Computed values

Sc₃Zr₃MnSb₂ (P6̄2m)
functional: GGA-PBEsol
calculated band gap: 0.00 eV

Ni₂CuSn (Fm3̄m), [110]–[001] shear strain: +4.5%
functional: r2SCAN+rVV10
density of states within about 0.2 eV of the Fermi level: 0.513 states/eV per atom
mean Fermi velocity: 6.457 10⁵ m/s
energy relative to the unstrained cell: 8.284 meV/atom
shear stress: 4.649 GPa

Au4Cu (I4/mmm)
functional: vdW-DF3-opt1
density of states within about 0.2 eV of the Fermi level: 0.299 states/eV per atom

Pb₂FeTaO₆ (Pmm2), +2% [001] uniaxial strain
functional: MACE-MPA-0 (machine-learned potential)
remark: not the ground state
volume: 13.7 Å³ per atom

Ni₅Co₂Sn (I4/mmm), at 10 GPa
functional: SCAN+rVV10
net moment: 0.73 μB per atom

BaRhO₆Br (P312)
functional: GGA-PBEsol
remark: doubtful: two programs disagree under PBEsol
energy of formation: -0.99 eV per atom

Ti3HfCN3 (P4/mmm), +4.5% uniaxial strain along [110]
functional: PET-OMat-S (machine-learned potential)
volume: 10.6 Å³ per atom

La₆HfSc₂ (C2/m), 33% unlike-species pairs, C2/m ordering
functional: GGA-PBEsol
density: 6.860 g/cm³
mean distance to the nearest neighbour: 3.377 Å
lattice constant a: 11.57 Å
lattice constant b: 10.33 Å
lattice constant c: 9.880 Å
β of the conventional cell: 115.3 °

Co₄PtAl₅ (P4/mmm), -0.8% (001) biaxial strain
functional: optB88-vdW
density of states within about 0.2 eV of the Fermi level: 0.322 states/eV per atom

RaAgSH (P4/nmm)
functional: r²SCAN
elastic constant C13: 34.89 GPa
elastic constant C33: 56.32 GPa
elastic constant C44: 29.00 GPa
Poisson's ratio (Hill average): 0.289
longitudinal speed of sound in a polycrystal: 3.324 km/s
transverse speed of sound in a polycrystal: 1.811 km/s

In₄GaN₄As (I4̄m2)
functional: MS0
volume: 16.8 Å³ per atom

Ti₃Rh₄Ni (P4/mmm)
functional: MS1
remark: doubtful: the average over energy may be far from the value at the Fermi level itself, and can even change the other way
density of states within about 0.2 eV of the Fermi level: 0.521 states/eV per atom

Mg₃SnSe₂Te₂ (R3m), -1.2% (112̄0) biaxial strain
functional: TASK
calculated band gap: 1.40 eV

TaNbS4 (P-3m1)
functional: SCAN+rVV10
calculated band gap: 0.00 eV

C6H4Br2O2Se (Pc), at 1 GPa
functional: r2SCAN+D3(BJ)
remark: doubtful
hole mass (harmonic mean over directions): 4.315 m_e

Ba₄Hf₃Se₁₀ (I4/mmm)
functional: r²SCAN
volume: 29.5 Å³ per atom

BaF₂ (P6₃/mmc), at 4 GPa
functional: GGA-PBEsol
hole mass (harmonic mean over directions): 2.068 m_e
median energy of the optical transitions: 12.67 eV

IrAg₆ (I4/mmm)
functional: HSE
remark: doubtful: it includes the strain energy of another functional's geometry
energy of formation: 0.22 eV per atom

Al₅As₄P (I4̄)
functional: PET-OMAD-S (machine-learned potential)
bulk modulus: 70 GPa

Pt₅Al (Cmmm)
functional: r²SCAN
lattice constant a: 3.901 Å
lattice constant b: 11.71 Å
lattice constant c: 3.923 Å
density: 18.58 g/cm³
mean distance to the nearest neighbour: 2.713 Å

ThSnS₃ (P2₁/m)
functional: r²SCAN
transverse speed of sound in a polycrystal: 2.207 km/s
elastic Debye temperature: 247.5 K

CaNi2Pd2Pb6 (Amm2)
functional: GGA-PBEsol
volume: 22.2 Å³ per atom

C₆H₉N₃S₂ (P2₁), +1.5% (001) biaxial strain
functional: HSE06+D3(BJ)
remark: doubtful: the cell isn't fully relaxed
calculated band gap: 2.86 eV

Ti₃Ir₂PdGaAl₂ (Amm2)
functional: r²SCAN
volume: 15.2 Å³ per atom